First-principles data

FeNiSi₂Zr (100) surface (I-4m2, #119), 5.6 Å thick; hybrid DFT (HSE06); magnetic moment 0.47 μB/atom